Computed values

- a-InGaO (In:Ga = 1:1), In atom (neighbours O at 2.14, 2.17, 2.18, 2.24, 2.27 and 2.37 Å; nearest metal Ga at 2.99 Å; 3.95 Å from the defect) at an O vacancy (charge +1; the missing O was bonded to 2 In and 1 Ga; nearest metals In at 2.1 Å, In at 2.3 Å, Ga at 3.3 Å, In at 3.4 Å and In at 3.6 Å): HSE06 on r2SCAN geometries (remark: not checked against measurements; a learned potential made the glass; it may ionize in a larger cell; this method's Ga and In couplings were 30 to 70% too small in two measured radicals; the isotropic part lacks core polarization; this form is never the stable one in HSE06) A_iso(¹¹⁵In) 121 MHz, ¹¹⁵In hyperfine coupling tensor principal component (smallest in magnitude) 120 MHz, principal hyperfine parameter Aii of ¹¹⁵In (second largest in magnitude) 120 MHz, largest-magnitude principal value of the ¹¹⁵In hyperfine tensor 122 MHz
- Pca2_1 ZrO2:(Al,Ti) with 12.5% Al and 6.25% Ti on the cation sublattice and 3.12% charge-compensating V_O on the O sublattice, fully relaxed, one Zr26Al4Ti2O62 special quasirandom structure (SQS), single-domain, x_1 along the long axis and x_3 along P, with P referenced to fluorite: DFT (LDA) (remark: not checked against measurements) thin-film piezoelectric coefficient d33,f along c, substrate-clamped -6.43 pm/V
- the gas-phase dissociative ionization e⁻ + Ag(OH) → Ag⁺ + OH + 2 e⁻: PBE0-D3(BJ)//ωB97X-D3(BJ) (remark: not checked against measurements) Eth (thermochemical, 0 K) 9.82 eV
- gas-phase reaction AlMe2(CH2SiMe3) → AlMe2 + CH2SiMe3: ωB97M(2)//PBE0-D3(BJ) (remark: not checked against measurements) ΔH_diss(298 K) of the bond 359.3 kJ/mol
- Ru(0001)-(2×2) with 0.25 ML of O in hcp sites, F atom (bonded to 2 Ru of the surface) of reacted hexafluorobutadiene (split into F (on Ru) and C4F5 (on O and Ru)), θ = 0.99 nm⁻²: r2SCAN on r2SCAN+rVV10 geometries (remark: other products may be lower) atoms-in-molecules (AIM) charge on F in the ground state -0.62 e, F Bader charge (core-hole state, incl. hole charge) -0.03 e, ΔN_Bader of the adsorbate (core-hole state minus ground state, overestimates charge transfer) 0.50
- a-Si:H with 10 at.% H (H12Si108 model), reaction Si-Si + NH3 → Si-NH2 + H-Si of one molecule with one Si-Si bond, at a 2.33 Å bond chosen as representative, where the Si under attack is bound to 4 Si and the departing Si to 4 Si, the latter's back bonds at 98°, 99° and 102° to the bond: transition-state theory on r2SCAN+rVV10 (remark: not checked against measurements; a learned potential made the glass; other bonds change too; may be several orders of magnitude too high; no tunnelling or back reaction) log10 of the reaction rate constant k in s⁻¹ at 25 °C, starting from the molecular precursor state beside the bond -68.3
- a single Rh adatom on Rh(111) with Ti in a quarter of its top layer: DFT-PBEsol (remark: the added element's arrangement is assumed) nearest Ti neighbor distance at the minimum-energy binding site 2.21 Å, zad − z_top(clean) at the lowest-energy site 1.80 Å, Bader partial charge at the energetically preferred site -0.28 e, absolute Hirshfeld spin moment of the adatom at its most stable site 0.00 μ_B
- Ag_4 cluster on the clean α-Al2O3(0001) surface, before reaction with the surface: rev-vdW-DF2 (remark: the same calculation in r2SCAN+rVV10 missed its lab check; the flat form isn't level) energy of the heaped or upright form less the flat-lying form 0.38 eV
- amorphous oxide with a metal composition of In:Ga:Zn = 2:1:1, Ga atom (bonded to 4 O; 3.41 Å from the defect) at an O vacancy (charge 0; the missing O was bonded to 2 In and 2 Zn; nearest metals Zn at 1.6 Å, Zn at 1.9 Å, In at 2.1 Å, In at 2.5 Å and Ga at 3.4 Å): DFT-r2SCAN (remark: such values missed their lab check; a learned potential made the glass) C_Q (e²qQ/h) of ⁷¹Ga -16.0 MHz, asymmetry parameter of the nuclear quadrupole interaction 0.86
- ZrO2:Gd (Pca2₁, 6.25% cation-site substitution, 1.56% of O sites vacant for charge balance), (001) film with εxx = εyy = +2% in the film plane, one Zr30Gd2O63 SQS supercell, all polar units switched together via the tetragonal phase: DFT (LDA) (remark: not checked against measurements; the tetragonal structure is no minimum here, so the path may pass by others) ferroelectric switching barrier 29.0 meV per formula unit, energy of the switched state referenced to the as-built state, dopants staying on the same sites 12.7 meV per formula unit, Ps = ΔP/2 along the c axis 45.5 μC/cm2
- Nb (Im-3m): PBEsol + Boltzmann transport (remark: the mean free path is too short for Boltzmann transport to be reliable) electron mean free path at 295 K, ρλ/ρph 2.42 nm, current-weighted electron MFP at 295 K 2.82 nm
- bare Ru(0001) versus α-cristobalite SiO2(101) with 4.9 Cl per nm², initial uptake of tricarbonyl(trimethylenemethane)ruthenium after the inhibitor (dimethylamino)trimethylsilane (100 Pa; a layer with a one-molecule gap in each cell wherever it stays), precursor partial pressure 10 Pa: transition-state theory on optB88-vdW//r2SCAN+rVV10 (no better than guessing on published processes) (remark: r2SCAN+rVV10 missed its lab check on sticking probabilities; first steps on ideal surfaces, not a film's selectivity; this approach missed its lab check on selectivity; uptake on Ru(0001) may be too high) log10 of the uptake rate on Ru(0001) over that on chlorinated cristobalite (150 °C) 17.6, log10 of the uptake rate on Ru(0001) over that on chlorinated cristobalite (250 °C) 14.8, log10 of the uptake rate on Ru(0001) over that on chlorinated cristobalite (350 °C) 12.9